First-principles data

crystal	space group	case	functional	remark	result	measured
LiBaBiI3Cl3	P1	-	DFT (PBEsol)	-	average distance from I to its 3 nearest neighbors 3.201 Å	-
VAl2Cl8	C2/c	-	r2SCAN+D3(BJ)	-	maximum site-projected spin moment 2.608 Bohr magnetons	-
Ti3Ir2Si3	Cmcm	Ru substituting for Ir, 1 in 12	DFT (r2SCAN)	-	density of electronic states g(E) within roughly 0.4 eV on either side of the Fermi level 0.615 states/eV per atom	-
Sc2Al3Si2	C2/m	-	BEEF-vdW	-	density of electronic states g(E) within roughly 0.4 eV on either side of the Fermi level 0.314 states/eV per atom	-
HfTiPd4Al2 (11-20)	P-6m2	6.3 Å thick layer	hybrid DFT (HSE06)	-	vacuum work function 4.39 eV	-
PbSn2Te3	Immm	(100) surface, 4.5 Å film	DFT (r2SCAN)	-	nearest-neighbor distance averaged over all atoms 2.980 Å; height difference between the highest and lowest nuclei in the film 2.205 Å; minimum distance between any two atoms 2.959 Å	-
SrCaSi (110)	F-43m	10.4 Å thick layer	vdW-DF-C09	-	EA 1.90 eV	-
Au2AgZn	R-3m	-	SevenNet-l3i5 (machine-learned potential)	-	bulk elastic modulus 117 GPa	-
RbCuO2	P21/m	-	evGW0@PBEsol	-	calculated E_gap 3.74 eV	-
Hg2Zn2STe3 (010)	Cm	8.7 Å thick layer	DFT (PBEsol)	-	ionisation energy 5.31 eV	-
In3Bi2SbS6	Cm	-	rVV10	-	electron effective mass 0.51 m₀	-
Al5P3As2 (010)	Cm	7.8 Å thick layer	HISS	-	ionisation energy 6.40 eV	-
MgYGe (001)	I4/mmm	22.7 Å thick layer	WC	doubtful: it includes the strain energy of another functional's geometry	specific surface energy 0.98 J/m2	-
BaMgPdAl (11-20)	R3m	6.7 Å thick layer	HSE12s	doubtful: it includes the strain energy of another functional's geometry	specific surface energy 0.72 J/m2	-
KBiSSe (11-20)	R3m	6.2 Å thick layer	r2SCAN+rVV10	-	ionisation energy 4.68 eV	-
L12 Ni3Ge	Pm-3m	Pb substituting for Ge, 1 in 8	optB86b-vdW	-	density of electronic states g(E) within roughly 0.4 eV on either side of the Fermi level 0.726 states/eV per atom	-
Ti5Ru6Sb	Immm	-	DFT (PBEsol)	without LO-TO splitting	top zone-centre optical mode 328 cm⁻¹	-
Ti3TaAl2C2	P3m1	boron-on-carbon substitution (next to 6 Ti), 25% B-doped	DFT (r2SCAN)	-	density of electronic states g(E) within roughly 0.4 eV on either side of the Fermi level 0.437 states/eV per atom	-
SnGe4CSi2	P1	-	GFN1-xTB (tight binding)	-	bulk elastic modulus 87 GPa	-
Ca5Zn4Ga	P4/mmm	(101) surface, 10.6 Å film	DFT (r2SCAN)	-	density of electronic states g(E) within roughly 0.2 eV on either side of the Fermi level 0.536 states/eV per atom	-
Sc4RhGa3	P4/mmm	-	DFT (PBEsol)	-	ΔE_f -0.73 eV/atom	-
Ti4Co3IrGe4	Pm	-	DFT (PBEsol)	-	mean atomic volume 13.8 Å^3/atom	-
zinc silicate	P-3m1	nitrogen-on-oxygen substitution (4-fold site), 12.5% N-doped	hybrid DFT (HSE06)	-	calculated largest spacing between adjacent energy levels near the Fermi level 3.234 eV; calculated electronic gap between occupied and empty levels 0.000 eV; net spin magnetisation per cell 1 Bohr magnetons; maximum site-projected spin moment 0.471 Bohr magnetons	undoped Zn2SiO4 (willemite, R-3): band gap 5.4 eV
TiAl3-type TaPd3	-	iridium-on-tantalum substitution, 1 out of 9	DFT-LDA	-	density of electronic states g(E) within roughly 0.4 eV on either side of the Fermi level 0.477 states/eV per atom	-
LaZnSi	F222	-	DFT (PBEsol)	-	mean atomic volume 21.5 Å^3/atom	-
TiRu3Al2	P-3m1	-	DFT (r2SCAN)	-	ΔE_f -0.82 eV/atom	-
NbV2Ga2	P4/mbm	neutral antisite niobium on the vanadium sublattice, calculated in a cell of 30 atoms	DFT (r2SCAN)	-	density of electronic states g(E) within roughly 0.4 eV on either side of the Fermi level 0.535 states/eV per atom	-
ZnTe	Pmmn	(100) surface, 8.6 Å film	hybrid DFT (HSE06)	-	ionisation energy 5.93 eV	ZnTe (F-43m): ionisation energy 5.79 eV
CsRb3Ir2Cl2Br10	Pmm2	-	PET-OMat-S (machine-learned potential)	-	mean atomic volume 34.0 Å^3/atom	-
ZrSeTe	P21/m	free-standing 2D crystal, 2 layers thick	optB88-vdW	-	density of electronic states g(E) within roughly 0.2 eV on either side of the Fermi level 0.147 states/eV per atom	-
Ru2Ir2CuAl3 (10-10)	R-3m	6.1 Å thick layer	hybrid DFT (HSE06)	-	density of electronic states g(E) within roughly 0.2 eV on either side of the Fermi level 0.487 states/eV per atom	-
ScFe5Ga7	Imm2	-	DFT (r2SCAN)	-	density of electronic states g(E) within roughly 0.4 eV on either side of the Fermi level 0.427 states/eV per atom; spin polarization near the Fermi level -17.51 %; maximum site-projected spin moment 2.707 Bohr magnetons	-